{"compound": "monoclinic Bi₂In₄S₉", "space_group": "P2₁/m, #11", "method": "a calculation of effective masses (r2SCAN on HSE06+D3's structure, without spin-orbit coupling)", "energy of the lowest opposite-spin conduction state above the conduction band minimum [eV]": 0.00, "energy of the next band above the CBM at the same k-point, relative to the CBM [eV]": 0.22, "smallest separation ΔE_min to the next band for near-edge hole states [eV]": 0.01, "lowest hole effective mass in any crystal direction [m_e]": 0.93, "hole effective mass in the heaviest direction [m_e]": 5.60, "absolute VBM offset between spin channels [eV]": 0.00}